Within DFT-r2SCAN, rubidium tantalum fluoride (RbTaF<sub>3</sub>) (space group Pm-3m, no. 221) (-2.25% biaxial (001) strain at constant perpendicular cell length) is found to have an average nearest-neighbor distance of 2.290 Å, a distance from fluorine to the closest atom in its first coordination shell of 2.106 Å and a longest center-to-vertex distance in the F coordination polyhedron of 2.154 Å. Within DFT-PBEsol, Pb<sub>5</sub>SiC<sub>2</sub> (space group R3m, no. 160) is found to have a density of electronic states g(E) within roughly 0.2 eV on either side of the Fermi level of 0.283 states/eV per atom. Within DFT-PBEsol, Al<sub>4</sub>GaP<sub>3</sub>Se<sub>3</sub> (space group Pmm2, no. 25) (remark: doubtful) is found to have a direction-averaged optical dielectric constant of 7.723 and a directionally averaged long-wavelength refractive index of 2.779. the Zr-Al-Ga compound ZrAlGa<sub>2</sub> (space group P4/mmm, no. 123) was studied in DFT-PBEsol, where its density of electronic states g(E) within roughly 0.2 eV on either side of the Fermi level equals 0.448 states/eV per atom, its mean Fermi velocity ⟨v<sub>F</sub>⟩ equals 7.112 10⁵ m/s, its VRH shear modulus G equals 45.54 GPa, its aggregate Young's modulus Y (VRH) equals 119.5 GPa, its stiffness matrix element C11 equals 143.3 GPa and its stiffness matrix element C12 equals 85.31 GPa.